{"compound": "Bi2CaO6Ti", "space_group": "No. 187", "method": "HSE06 hybrid DFT", "volume per atom [Å3/atom]": 14.9}
{"compound": "AlAs3Ga2", "space_group": "No. 22", "method": "DFT (PBEsol)", "volume per atom [Å3/atom]": 18.3}
{"compound": "BaRh3Zn2", "space_group": "No. 191", "method": "DFT (PBEsol)", "volume per atom [Å3/atom]": 17.8}
{"compound": "Cl5Hf2O", "space_group": "No. 139", "method": "DFT (PBEsol)", "volume per atom [Å3/atom]": 26.9}
{"compound": "Na6CrS4", "space_group": "P63mc", "system": "no spin", "method": "DFT (PBEsol)", "volume per atom [Å3/atom]": 21.5}
{"compound": "C7H6N4O", "space_group": "No. 2", "method": "r2SCAN+D3(BJ)", "volume per atom [Å3/atom]": 10.2}
{"compound": "F12FeGe2Mn3", "space_group": "No. 5", "method": "SevenNet-l3i5 (machine-learned potential)", "volume per atom [Å3/atom]": 14.9}
{"compound": "Pb2Nd2ZnW2O12", "space_group": "R-3", "method": "MACE-MPA-0+D3(BJ) (machine-learned potential)", "volume per atom [Å3/atom]": 13.2}
{"compound": "Pd2SbSc", "space_group": "No. 71", "method": "r2SCAN+SOC", "volume per atom [Å3/atom]": 17.7}
{"compound": "silver cyanide", "space_group": "No. 183", "method": "PBEsol+D3(BJ)", "remark": "doubtful: it relaxed to a cell whose proportions differ from the given one's by over 8%", "volume per atom [Å3/atom]": 15.4}
{"compound": "Ti4TaAl5", "space_group": "P4/mmm", "method": "DFT (PBEsol)", "volume per atom [Å3/atom]": 15.9}
{"compound": "Al3C5W2", "space_group": "No. 166", "method": "DFT (PBEsol)", "volume per atom [Å3/atom]": 9.9}